Computed values

LiIn3 in No. 139
functional: DFT-r2SCAN
volume: 23.0 Å³/atom